Relaxed structures from a DFT study of Bi on Si's site next to interstitial Si in Si (Fd-3m)

They can include metastable forms and reference structures, such as a clean host or a free molecule. Learned potentials proposed many of the starting structures, and made any amorphous part.

A periodic cell (BiSi256, charge +1), relaxed in r2SCAN:
257
Lattice="-10.8885 10.8885 10.8885 10.8885 -10.8885 10.8885 10.8885 10.8885 -10.8885" pbc="T T T"
Si 10.88 10.891 -10.859
Si 9.52 9.526 -9.51
Si 6.801 9.522 -6.798
Si 12.219 9.497 -6.807
Si 9.516 12.252 -6.803
Si 13.602 8.156 -5.451
Si 10.877 10.881 -5.451
Si 8.15 13.619 -5.455
Si 8.154 8.146 -5.444
Si 5.446 10.888 -5.439
Si 14.976 4.088 -4.081
Si 6.783 6.769 -4.114
Si 12.239 6.802 -4.088
Si 9.524 9.517 -4.087
Si 6.809 12.254 -4.08
Si 4.083 14.978 -4.077
Si 4.077 4.088 -4.034
Si 5.411 8.142 -2.765
Si 5.439 2.718 -2.688
Si 16.335 2.727 -2.72
Si 8.148 5.427 -2.744
Si 2.711 5.453 -2.689
Si 13.606 5.451 -2.725
Si 10.893 8.171 -2.719
Si 2.725 10.886 -2.723
Si 8.173 10.885 -2.725
Si 5.449 13.614 -2.719
Si 2.727 16.303 -2.677
Si 14.973 1.361 -1.363
Si 12.244 4.034 -1.426
Si 9.515 6.793 -1.397
Si 1.364 9.53 -1.358
Si 6.756 9.522 -1.425
Si 4.083 12.251 -1.362
Si 4.084 1.363 -1.318
Si 9.533 1.358 -1.347
Si 20.372 1.363 -1.294
Si 1.357 4.129 -1.286
Si 6.806 4.085 -1.346
Si 4.079 6.812 -1.347
Si 1.358 14.951 -1.335
Si 4.084 17.65 -1.295
Si 10.876 5.374 -0.091
Si 8.097 8.155 -0.092
Si 5.45 -0.004 0.03
Si 10.896 -0.001 0.009
Si 16.318 0.003 0.015
Si 2.718 2.729 0.031
Si 8.167 2.72 0.009
Si 13.604 2.723 -0.013
Si 19.022 2.732 0.042
Si 5.442 5.446 0.009
Si -0.009 5.479 0.045
Si 2.721 8.176 0.01
Si 0.002 10.89 -0.002
Si 5.446 10.882 -0.013
Si 2.725 13.597 0.015
Si 0.003 16.334 0.015
Si 5.454 16.3 0.042
Si 2.724 19.047 0.029
Si 12.236 6.713 1.249
Si 9.438 9.513 1.25
Si 4.085 -1.368 1.381
Si 9.552 -1.363 1.385
Si 14.968 -1.364 1.368
Si 1.353 1.364 1.381
Si 6.81 1.361 1.377
Si 12.259 1.362 1.361
Si 17.668 1.365 1.385
Si -1.375 4.097 1.38
Si 4.082 4.089 1.377
Si 9.533 4.082 1.362
Si 14.957 4.095 1.354
Si 1.358 6.831 1.385
Si 6.805 6.812 1.362
Si 4.084 9.538 1.362
Si 1.357 12.246 1.367
Si 6.818 12.235 1.354
Si 4.087 14.947 1.385
Si -1.358 14.972 1.364
Si 1.359 17.687 1.378
Si 10.572 7.849 2.486
Si 5.451 -2.733 2.732
Si 16.33 -2.726 2.727
Si 2.699 -0.023 2.731
Si 8.175 -0.003 2.729
Si 13.617 0.001 2.725
Si 19.042 0.001 2.731
Si -0.011 2.729 2.732
Si 5.422 2.701 2.728
Si 10.896 2.721 2.718
Si 16.311 2.735 2.728
Si 8.131 5.41 2.725
Si 2.719 5.454 2.729
Si 13.589 5.454 2.717
Si -0.011 8.183 2.73
Si 5.444 8.174 2.718
Si 2.722 10.896 2.724
Si 8.178 10.866 2.717
Si -0.004 13.608 2.726
Si 5.457 13.589 2.728
Si 2.722 16.321 2.731
Si -0.041 19.015 2.731
Si 6.812 -1.367 4.083
Si 12.261 -1.366 4.075
Si 4.062 1.341 4.083
Si 9.538 1.361 4.08
Si 14.974 1.362 4.088
Si 1.355 4.091 4.084
Si 6.778 4.057 4.081
Si 12.255 4.078 4.084
Si 17.676 4.098 4.082
Si -1.371 6.819 4.087
Si 4.083 6.817 4.08
Si -4.077 9.549 4.102
Si 1.355 9.54 4.075
Si 6.801 9.533 4.084
Si -1.371 12.244 4.077
Si 4.084 12.253 4.088
Si 1.355 14.968 4.09
Si 6.82 14.953 4.081
Si -1.42 17.636 4.078
Si 4.085 17.683 4.085
Si 9.449 6.727 4.159
Si 8.176 -2.729 5.437
Si 13.605 -2.729 5.437
Si 5.445 -0.004 5.435
Si 10.91 0 5.427
Si 2.717 2.724 5.435
Si 8.175 2.725 5.431
Si 13.622 2.725 5.445
Si -0.008 5.455 5.437
Si 5.446 5.454 5.431
Si 2.721 8.189 5.427
Si -0.008 10.884 5.437
Si 5.446 10.901 5.445
Si -2.774 13.577 5.419
Si 2.721 13.613 5.45
Si -0.021 16.32 5.444
Si 5.453 16.316 5.433
Si 10.9 -5.442 5.461
Si 10.908 5.427 5.463
Si -2.721 8.178 5.46
Si 8.148 8.186 5.463
Si -5.414 10.798 5.587
Si 9.529 -6.802 6.82
Si 6.81 -4.097 6.786
Si 12.255 -4.08 6.818
Si 4.08 -1.366 6.788
Si 9.557 -1.368 6.775
Si 14.956 -1.364 6.788
Si 1.355 1.359 6.788
Si 6.816 1.362 6.781
Si 12.267 1.359 6.793
Si -1.375 4.088 6.786
Si 4.083 4.095 6.781
Si 9.534 4.076 6.808
Si -4.081 6.807 6.82
Si 1.354 6.836 6.775
Si 6.797 6.812 6.808
Si -1.359 9.534 6.818
Si 4.08 9.546 6.793
Si 1.357 12.235 6.788
Si 6.812 12.25 6.811
Si -1.399 14.95 6.774
Si 12.233 6.767 6.879
Si 9.487 9.512 6.88
Si -4.081 12.244 6.853
Si -6.696 9.442 7.012
Si 5.446 -2.737 8.128
Si 2.728 0.007 8.143
Si 8.207 0.003 8.112
Si -0.015 2.724 8.128
Si 5.463 2.742 8.127
Si 10.916 2.718 8.149
Si 2.724 5.486 8.111
Si 5.439 8.194 8.149
Si -0.025 13.578 8.123
Si 8.16 -5.44 8.167
Si 10.892 -2.719 8.17
Si -2.718 5.439 8.168
Si 8.179 5.457 8.152
Si 0.002 8.171 8.17
Si 10.887 8.166 8.21
Si -8.167 10.889 8.22
Si -2.715 10.878 8.198
Si 2.719 10.892 8.165
Si 8.135 10.894 8.213
Si 10.815 -8.084 8.321
Si -5.364 8.094 8.32
Si 6.866 -1.394 9.428
Si 1.327 4.146 9.427
Si 6.803 -6.801 9.535
Si 4.096 -4.071 9.526
Si 9.532 -4.084 9.528
Si 1.38 -1.342 9.526
Si -1.348 1.373 9.527
Si 4.103 1.383 9.473
Si 9.565 1.352 9.484
Si -4.079 4.081 9.535
Si 6.82 4.098 9.499
Si -1.363 6.81 9.528
Si 4.073 6.844 9.485
Si 9.522 6.8 9.548
Si 1.363 9.531 9.53
Si -9.529 9.527 9.568
Si -4.039 9.524 9.601
Si 6.784 9.525 9.554
Si 5.572 0.022 10.736
Si 2.742 2.852 10.736
Si 8.242 2.752 10.814
Si 5.473 5.521 10.815
Si 5.441 -5.435 10.891
Si 2.767 -2.664 10.902
Si 8.168 -2.719 10.875
Si 0.061 0.045 10.905
Si -2.713 2.719 10.891
Si 0.002 5.447 10.875
Si -2.689 8.158 10.932
Si 2.722 8.169 10.887
Si 8.167 8.17 10.904
Si 6.906 1.367 12.113
Si 4.088 4.184 12.114
Si 6.797 -4.064 12.246
Si 9.52 -1.357 12.243
Si 4.25 -1.229 12.208
Si 1.495 1.53 12.208
Si -1.342 4.074 12.246
Si 1.365 6.798 12.243
Si -4.07 6.792 12.268
Si 6.805 6.809 12.253
Si 3.643 0.923 13.273
Si 5.361 2.638 13.305
Bi 1.491 -1.235 13.447
Si 8.151 -5.425 13.618
Si 5.459 -2.68 13.619
Si 8.158 0.015 13.592
Si 0.042 2.737 13.619
Si -2.703 5.429 13.618
Si 2.737 5.437 13.592
Si 8.08 5.359 13.611
Si 0.016 8.157 13.618
Si 6.654 3.932 14.92
Si 4.072 -4.055 14.959
Si -1.33 1.348 14.958
Si 1.382 4.091 14.991
Si -1.348 6.796 14.976
Si 4.077 6.796 14.966
Si 3.535 0.816 15.557
Si 1.906 -0.815 15.926
Si 5.434 -5.426 16.334
Si -2.702 2.711 16.333
Si 5.41 5.393 16.308
Si 2.63 2.754 16.478
Si 2.845 -2.818 16.553
Si -0.097 0.124 16.555
Si 1.275 1.472 17.902

A periodic cell (BiSi256, charge +1), relaxed in HSE06:
257
Lattice="-10.8781 10.8781 10.8781 10.8781 -10.8781 10.8781 10.8781 10.8781 -10.8781" pbc="T T T"
Si 9.521 9.521 -9.518
Si 10.891 8.171 -8.161
Si 8.159 10.878 -8.159
Si 9.54 6.821 -6.797
Si 6.805 14.948 -6.803
Si 10.885 5.443 -5.442
Si 16.315 5.439 -5.44
Si 5.438 5.458 -5.439
Si 8.156 8.162 -5.445
Si 5.45 16.293 -5.427
Si 9.531 4.089 -4.074
Si 6.803 6.806 -4.074
Si 12.241 6.798 -4.083
Si 9.51 9.521 -4.088
Si 6.777 12.24 -4.1
Si 4.075 14.948 -4.073
Si 4.102 4.135 -4.019
Si 8.123 10.875 -2.755
Si 5.447 2.722 -2.695
Si 8.16 5.44 -2.717
Si 13.595 5.414 -2.745
Si 2.714 5.474 -2.683
Si 5.432 8.162 -2.721
Si 10.868 8.157 -2.734
Si 2.718 10.878 -2.718
Si 5.437 13.594 -2.717
Si 2.722 16.299 -2.702
Si 12.242 4.072 -1.365
Si 17.674 4.072 -1.362
Si 9.518 6.801 -1.359
Si 14.954 6.765 -1.399
Si 1.36 9.521 -1.357
Si 6.79 9.521 -1.367
Si 12.208 9.532 -1.375
Si 4.077 12.236 -1.358
Si 9.454 12.259 -1.423
Si 6.79 14.964 -1.36
Si 1.357 20.394 -1.354
Si 4.084 1.362 -1.344
Si 9.551 1.364 -1.326
Si 20.378 1.356 -1.343
Si 1.358 4.084 -1.348
Si 6.804 4.089 -1.347
Si 4.081 6.821 -1.337
Si 1.359 14.945 -1.35
Si 4.075 17.668 -1.347
Si 13.552 8.111 -0.056
Si 10.806 10.92 -0.071
Si 0 0.002 0.002
Si 5.444 -0.004 0.008
Si 10.897 -0.001 0.02
Si 2.718 2.722 0.007
Si 8.159 2.716 0.006
Si 13.599 2.714 -0.003
Si 19.026 2.719 0.009
Si -0.002 5.443 0.007
Si 5.436 5.443 0.007
Si 10.87 5.42 -0.007
Si 16.313 5.431 -0.012
Si 2.717 8.171 0.013
Si 8.143 8.157 -0.009
Si 0.002 10.881 0
Si 5.436 10.878 0
Si 2.72 13.591 0.007
Si 8.146 13.603 -0.007
Si 0.006 16.321 -0.002
Si 5.435 16.315 0.007
Si 9.502 9.532 1.331
Si 4.08 -1.362 1.362
Si 9.521 -1.358 1.364
Si 14.957 -1.358 1.358
Si 1.363 1.355 1.362
Si 6.798 1.358 1.365
Si 12.247 1.361 1.37
Si 17.673 1.356 1.364
Si -1.351 4.067 1.36
Si 4.078 4.08 1.363
Si 9.512 4.072 1.365
Si 14.963 4.07 1.352
Si 1.361 6.801 1.363
Si 6.795 6.798 1.363
Si 12.233 6.766 1.356
Si -1.355 9.516 1.357
Si 4.08 9.524 1.366
Si 1.361 12.234 1.364
Si 6.794 12.242 1.355
Si -1.349 14.963 1.359
Si 4.077 14.955 1.363
Si 1.362 17.679 1.362
Si 5.438 -2.721 2.721
Si 10.877 -2.717 2.722
Si 16.319 -2.713 2.716
Si 2.722 -0.002 2.72
Si 8.157 -0.002 2.722
Si 13.599 -0.001 2.722
Si 0.006 2.713 2.721
Si 5.429 2.711 2.721
Si 10.874 2.714 2.722
Si 16.316 2.715 2.72
Si -2.703 5.42 2.723
Si 2.719 5.439 2.721
Si 8.132 5.414 2.717
Si 13.592 5.408 2.715
Si 10.822 8.111 2.674
Si 0.002 8.159 2.721
Si 5.436 8.158 2.721
Si -2.701 10.877 2.73
Si 2.719 10.876 2.723
Si 8.147 10.872 2.709
Si 0.006 13.6 2.719
Si 5.437 13.598 2.719
Si 2.72 16.317 2.719
Si -2.684 16.352 2.714
Si 4.079 -4.08 4.079
Si 9.494 -4.057 4.074
Si 14.958 -4.063 4.08
Si 1.366 -1.355 4.081
Si 6.789 -1.353 4.079
Si 12.235 -1.358 4.08
Si 17.675 -1.356 4.077
Si -1.359 1.358 4.078
Si 4.073 1.358 4.08
Si 9.515 1.356 4.081
Si 14.952 1.36 4.075
Si 1.362 4.077 4.078
Si 6.783 4.064 4.081
Si 12.229 4.07 4.086
Si 14.959 6.749 4.081
Si -1.348 6.79 4.075
Si 4.078 6.798 4.079
Si 9.479 6.765 4.077
Si -4.04 9.503 4.096
Si 1.362 9.516 4.081
Si 6.795 9.516 4.078
Si -1.345 12.24 4.085
Si 4.079 12.236 4.074
Si 9.496 12.243 4.071
Si -4.02 15.013 4.102
Si 1.363 14.958 4.079
Si 6.794 14.959 4.078
Si 12.099 9.392 4.167
Si 10.84 -5.398 5.45
Si 2.72 -2.721 5.437
Si 8.144 -2.707 5.439
Si 13.593 -2.713 5.441
Si -0.001 0 5.437
Si 5.432 0.003 5.439
Si 10.875 0 5.44
Si 16.305 0 5.427
Si -2.718 2.716 5.438
Si 2.718 2.72 5.438
Si 8.154 2.715 5.439
Si 13.597 2.715 5.439
Si 0.006 5.437 5.436
Si 5.438 5.439 5.437
Si 10.866 5.431 5.435
Si 2.72 8.157 5.439
Si 8.153 8.154 5.433
Si 0.007 10.874 5.445
Si 5.438 10.881 5.433
Si -2.696 13.6 5.448
Si 2.72 13.589 5.43
Si 8.149 13.602 5.442
Si -2.691 8.141 5.452
Si 13.62 8.107 5.487
Si -5.281 10.825 5.598
Si 9.508 -6.794 6.801
Si 6.797 -4.077 6.797
Si 12.236 -4.069 6.803
Si 4.077 -1.362 6.796
Si 9.515 -1.36 6.798
Si 14.954 -1.356 6.798
Si 1.354 1.364 6.794
Si 6.796 1.356 6.797
Si 12.241 1.355 6.795
Si -1.361 4.086 6.791
Si 4.077 4.081 6.795
Si 9.515 4.072 6.797
Si -4.077 6.795 6.802
Si 1.361 6.798 6.797
Si 6.796 6.801 6.797
Si 12.215 6.761 6.833
Si -6.783 9.503 6.838
Si -1.346 9.517 6.811
Si 4.078 9.525 6.79
Si 9.515 9.509 6.799
Si 1.364 12.237 6.799
Si 6.796 12.234 6.797
Si 4.081 14.942 6.784
Si -3.992 12.261 6.887
Si 2.709 -0.006 8.147
Si -0.008 2.725 8.146
Si 10.887 2.719 8.149
Si 5.439 8.171 8.145
Si 10.845 -8.145 8.194
Si 8.151 -5.436 8.162
Si 5.433 -2.724 8.154
Si 10.877 -2.714 8.162
Si 8.156 -0.001 8.158
Si 5.441 2.724 8.15
Si -2.718 5.437 8.161
Si 2.718 5.439 8.155
Si 8.161 5.442 8.151
Si -5.427 8.141 8.187
Si 0.009 8.154 8.166
Si 10.875 8.157 8.166
Si -8.149 10.877 8.178
Si -2.665 10.871 8.213
Si 2.721 10.876 8.158
Si 8.157 10.877 8.157
Si 0.005 13.594 8.159
Si 5.438 13.593 8.155
Si 9.521 -4.08 9.515
Si 6.798 -1.369 9.516
Si 4.07 1.365 9.496
Si 9.535 1.356 9.501
Si 1.354 4.08 9.513
Si 6.8 4.084 9.509
Si -1.359 6.797 9.52
Si 4.074 6.821 9.495
Si 9.514 6.798 9.522
Si -4.068 9.517 9.533
Si 1.363 9.52 9.522
Si 6.798 9.518 9.516
Si 4.08 12.235 9.516
Si 8.193 2.733 10.846
Si 5.449 5.48 10.84
Si 8.165 -2.721 10.875
Si 5.453 0.037 10.856
Si 2.731 2.726 10.864
Si 0.001 5.437 10.88
Si -8.158 8.159 10.881
Si -2.713 8.154 10.887
Si 2.721 8.161 10.878
Si 8.161 8.165 10.878
Si 5.44 10.878 10.876
Si 4.166 -1.486 12.1
Si 6.833 -4.117 12.216
Si 1.292 1.409 12.171
Si 6.861 1.358 12.202
Si -1.366 4.08 12.233
Si 4.072 4.141 12.184
Si -4.082 6.798 12.24
Si 1.356 6.803 12.235
Si 6.802 6.809 12.237
Si 1.874 -0.785 12.753
Si 5.623 2.914 13.423
Si 5.486 -2.772 13.62
Si -0.015 2.726 13.61
Si -2.724 5.439 13.597
Si 2.723 5.456 13.602
Si 3.59 -1.054 14.469
Bi 4.068 1.474 14.947
Si 1.305 4.141 14.951
Si -0.023 0.037 16.332
Si 2.545 2.914 16.501
Si 1.323 1.358 17.74

A periodic cell (BiSi256, net moment 1 μB), relaxed in r2SCAN:
257
Lattice="-10.8885 10.8885 10.8885 10.8885 -10.8885 10.8885 10.8885 10.8885 -10.8885" pbc="T T T"
Si 9.534 9.53 -9.528
Si 10.905 8.18 -8.168
Si 8.17 10.888 -8.167
Si 9.554 6.83 -6.803
Si 14.97 6.804 -6.804
Si 6.807 9.53 -6.807
Si 6.813 14.96 -6.807
Si 10.896 5.447 -5.445
Si 16.33 5.443 -5.443
Si 5.445 5.465 -5.444
Si 8.168 8.17 -5.447
Si 13.611 8.164 -5.441
Si 8.17 13.604 -5.445
Si 5.451 16.312 -5.439
Si 9.537 4.09 -4.079
Si 6.811 6.813 -4.077
Si 12.253 6.8 -4.083
Si 4.081 9.53 -4.082
Si 9.524 9.527 -4.086
Si 6.789 12.247 -4.1
Si 4.082 14.961 -4.078
Si 4.103 4.144 -4.023
Si 8.137 10.885 -2.751
Si 5.451 2.723 -2.703
Si 8.169 5.445 -2.719
Si 13.611 5.414 -2.747
Si 2.717 5.482 -2.683
Si 5.44 8.17 -2.721
Si 10.886 8.164 -2.729
Si 2.721 10.888 -2.718
Si 5.443 13.605 -2.72
Si 2.723 16.304 -2.701
Si 4.086 1.36 -1.352
Si 1.359 4.087 -1.35
Si 6.809 4.09 -1.351
Si 12.251 4.076 -1.365
Si 17.693 4.072 -1.363
Si 9.529 6.806 -1.359
Si 14.968 6.758 -1.392
Si 1.36 9.53 -1.355
Si 6.8 9.527 -1.365
Si 12.228 9.536 -1.363
Si 4.083 12.246 -1.357
Si 9.475 12.262 -1.413
Si 6.799 14.976 -1.361
Si 4.078 17.68 -1.351
Si 9.556 1.361 -1.332
Si 20.402 1.354 -1.348
Si 4.085 6.828 -1.336
Si 1.362 14.953 -1.347
Si 10.831 10.921 -0.055
Si 5.446 -0.005 0.004
Si 10.905 -0.002 0.018
Si 2.721 2.721 0.004
Si 8.165 2.716 0.005
Si 13.612 2.716 -0.003
Si 19.049 2.717 0.007
Si -0.003 5.445 0.007
Si 5.442 5.445 0.008
Si 10.883 5.427 -0.003
Si 16.335 5.427 -0.01
Si 13.582 8.117 -0.046
Si 2.72 8.179 0.016
Si 8.155 8.163 -0.003
Si -0.002 10.888 0.004
Si 5.444 10.887 0.001
Si 2.722 13.598 0.011
Si 8.158 13.616 -0.007
Si 0.007 16.335 -0.003
Si 5.439 16.328 0.005
Si 9.517 9.537 1.337
Si 9.527 -1.36 1.364
Si 14.973 -1.359 1.358
Si 1.368 1.352 1.362
Si 6.802 1.358 1.364
Si 12.258 1.361 1.37
Si 17.692 1.356 1.365
Si -1.347 4.063 1.363
Si 4.081 4.08 1.364
Si 9.521 4.075 1.364
Si 14.977 4.073 1.356
Si 1.361 6.806 1.365
Si 6.803 6.799 1.365
Si 12.245 6.775 1.356
Si 4.086 9.531 1.369
Si 1.361 12.241 1.368
Si 6.804 12.253 1.358
Si -1.35 14.976 1.359
Si 4.081 14.967 1.365
Si 1.365 17.695 1.362
Si 5.44 -2.722 2.724
Si 10.885 -2.718 2.724
Si 16.337 -2.714 2.718
Si 2.726 -0.005 2.723
Si 8.162 -0.002 2.725
Si 13.612 -0.001 2.725
Si 0.012 2.708 2.723
Si 5.432 2.71 2.724
Si 10.884 2.716 2.725
Si 16.333 2.717 2.722
Si -2.7 5.415 2.723
Si 2.722 5.442 2.724
Si 8.141 5.415 2.723
Si 13.606 5.418 2.718
Si 10.842 8.124 2.688
Si -0.001 8.164 2.724
Si 5.446 8.163 2.723
Si -2.712 10.886 2.733
Si 2.722 10.883 2.726
Si 8.161 10.882 2.711
Si 0.004 13.611 2.722
Si 5.444 13.61 2.721
Si 2.723 16.332 2.722
Si -2.68 16.373 2.717
Si 9.499 -4.057 4.08
Si 14.973 -4.065 4.085
Si 1.369 -1.357 4.087
Si 6.792 -1.354 4.085
Si 12.245 -1.358 4.085
Si -1.357 1.357 4.084
Si 4.075 1.356 4.086
Si 9.522 1.357 4.086
Si 14.968 1.36 4.079
Si 1.365 4.077 4.083
Si 6.788 4.064 4.084
Si 12.244 4.073 4.088
Si -1.351 6.791 4.079
Si 4.084 6.803 4.083
Si 9.494 6.763 4.077
Si 14.974 6.763 4.083
Si 12.143 9.431 4.134
Si -4.055 9.505 4.089
Si 1.361 9.523 4.084
Si 6.808 9.524 4.08
Si -1.351 12.25 4.087
Si 4.085 12.245 4.075
Si 9.513 12.254 4.072
Si -4.02 15.036 4.103
Si 1.363 14.97 4.082
Si 8.148 -2.709 5.448
Si 13.606 -2.714 5.448
Si 0.001 -0.002 5.446
Si 5.433 -0.001 5.45
Si 10.882 -0.001 5.449
Si 16.323 0 5.435
Si 2.721 2.72 5.446
Si 8.157 2.713 5.448
Si 13.611 2.717 5.444
Si 0.006 5.439 5.44
Si 5.444 5.442 5.443
Si 10.875 5.427 5.442
Si -2.701 8.147 5.449
Si 2.723 8.165 5.442
Si 8.168 8.157 5.434
Si 0.004 10.883 5.448
Si 5.448 10.889 5.434
Si 2.723 13.598 5.433
Si 10.847 -5.396 5.457
Si 13.612 8.111 5.478
Si -2.703 13.612 5.452
Si -5.297 10.824 5.591
Si 9.517 -6.799 6.807
Si 6.8 -4.081 6.808
Si 12.246 -4.069 6.813
Si 4.079 -1.365 6.812
Si 9.518 -1.361 6.811
Si 1.357 1.363 6.807
Si 6.798 1.355 6.81
Si 12.253 1.357 6.803
Si -1.361 4.087 6.8
Si 4.082 4.084 6.804
Si 9.523 4.072 6.803
Si -4.083 6.8 6.805
Si 1.362 6.806 6.8
Si 6.806 6.807 6.8
Si 12.234 6.75 6.836
Si -6.802 9.505 6.829
Si -1.353 9.523 6.811
Si 4.084 9.535 6.793
Si 9.536 9.517 6.793
Si 1.364 12.247 6.803
Si 6.807 12.244 6.8
Si 4.083 14.952 6.789
Si -4.005 12.264 6.883
Si 5.447 8.181 8.148
Si 10.859 -8.155 8.196
Si 8.158 -5.443 8.171
Si 5.434 -2.731 8.172
Si 10.885 -2.715 8.174
Si 2.71 -0.007 8.165
Si 8.154 -0.005 8.176
Si -0.007 2.727 8.159
Si 5.441 2.724 8.166
Si 10.895 2.718 8.159
Si -2.723 5.442 8.166
Si 2.721 5.449 8.158
Si 8.17 5.446 8.158
Si -5.441 8.148 8.187
Si 0.006 8.162 8.169
Si 10.892 8.157 8.163
Si -8.156 10.885 8.176
Si -2.674 10.88 8.215
Si 2.724 10.886 8.164
Si 8.174 10.884 8.156
Si 0.004 13.605 8.167
Si 5.446 13.602 8.16
Si 9.527 -4.084 9.528
Si 6.792 -1.371 9.542
Si 4.07 1.364 9.52
Si 9.541 1.355 9.513
Si 1.356 4.095 9.518
Si 6.807 4.089 9.517
Si -1.363 6.806 9.526
Si 4.08 6.832 9.5
Si 9.528 6.805 9.527
Si -4.078 9.523 9.536
Si 1.363 9.529 9.528
Si 6.81 9.528 9.52
Si 12.249 9.521 9.525
Si 4.085 12.246 9.524
Si 5.458 5.493 10.847
Si 8.166 -2.732 10.893
Si 5.439 0.027 10.888
Si 2.732 2.747 10.873
Si 8.197 2.734 10.858
Si -0.002 5.448 10.888
Si -8.165 8.164 10.888
Si -2.721 8.163 10.894
Si 2.724 8.17 10.886
Si 8.174 8.174 10.885
Si -10.884 10.887 10.886
Si 5.448 10.888 10.884
Si 6.84 -4.135 12.237
Si 4.125 -1.46 12.155
Si 9.525 -1.366 12.249
Si 1.286 1.445 12.181
Si 6.86 1.359 12.212
Si -1.374 4.097 12.245
Si 4.08 4.16 12.191
Si 1.357 6.813 12.246
Si 6.814 6.819 12.246
Si -4.091 6.807 12.251
Si -6.806 9.524 12.25
Si 1.871 -0.709 12.739
Si 5.64 2.94 13.424
Si 5.478 -2.771 13.613
Si -0.023 2.75 13.623
Si -2.734 5.451 13.61
Si 2.725 5.467 13.614
Si 3.58 -0.996 14.515
Bi 4.075 1.505 14.955
Si -4.087 4.086 14.971
Si 1.303 4.158 14.968
Si -0.009 0.03 16.332
Si -2.727 2.726 16.331
Si 2.541 2.931 16.52
Si 1.326 1.358 17.746
